First-principles data

| compound | space group | system | method | remark | result |
|---|---|---|---|---|---|
| CuCdGaS$_3$ | C222$_1$, no. 20 | - | r2SCAN+rVV10 | - | calculated energy gap 1.0 eV |
| RhAs | Pnma | - | r2SCAN+rVV10 | - | modulus of rigidity (G) 71 GPa; E 189 GPa |
| Pd$_7$Ag (110) surface | Fm$\bar{3}$m, no. 225 | - | r2SCAN | - | surface energy per unit area 1.7 J m-2 |
| Ca$_6$InO$_8$ | Fm$\bar{3}$m, no. 225 | - | r2SCAN+rVV10 | the magnetic order is undecided | net spin moment 0.1 Bohr magnetons per atom |
| TaMnGe | P$\bar{6}$2m, no. 189 | - | r2SCAN | the magnetic order is undecided | net spin moment 0.3 Bohr magnetons per atom |
| YInO3 | P63cm | - | TASK | - | calculated difference between the minimum direct gap and the fundamental gap with the TASK functional 0.24 eV |
| AgZn$_5$ | P$\bar{6}$2m, no. 189 | - | r2SCAN+rVV10 | - | atomic volume 14 A^3/atom |
| inverse trirutile Cr$_2$WO$_6$ | - | - | r2SCAN+U | - | compression modulus 233 GPa |
| Sc$_6$As$_5$S | C2/m, no. 12 | - | r2SCAN | - | E$_f$ -1.7 eV atom⁻¹ |
| wurtz-stannite Cu$_2$MgSiS$_4$ | - | - | r2SCAN's bands fitted to HSE06's (with spin-orbit coupling) | - | E$_g$ used (HSE06+SOC) 3.07 eV |
| BaCaCu$_2$O$_4$ | P4/mmm, no. 123 | - | r2SCAN+U | - | maximum local magnetic moment 0.54 μB; saturation magnetisation μ_0M_s 0.00 T; energy by which FM order is favored over the best competing order -125 meV per magnetic atom |
| Zr$_4$Ru | I4/m, no. 87 | - | r2SCAN | - | modulus of rigidity (G) 49 GPa; E 127 GPa |
| CdAlSbTe | Pmn21 | - | r2SCAN | - | atomic volume 32 A^3/atom |
| MgZn$_2$P$_2$ | P4$_2$/nmc, no. 137 | temperature: 300 | r2SCAN+rVV10 | - | κ$_L$ along c at 300 K (r2SCAN-BTE) 2.11 W/m-K |
| KBaGa (0001) surface | P$\bar{3}$m1, no. 164 | - | PBEsol | - | vacuum work function 2.2 eV |
| YHf2N3 | P-3m1 | - | r2SCAN | - | plasma energy ħω_p (r2SCAN) 6.83 eV; ρ(300 K) for 8 nm × 8 nm wire from r2SCAN 28.0 μΩ cm; Ziman resistivity ρ$_e$-ph at T = 77 K (r²SCAN) 1.57 μΩ cm; r2SCAN Drude scattering time τ at 300 K 6.9 fs; phonon-limited (1/ρ)(dρ/dT) at T = 300 K 0.435 % per K; resistivity anisotropy ρ$_{max}$/ρ$_{min}$ (r2SCAN) 1.04 |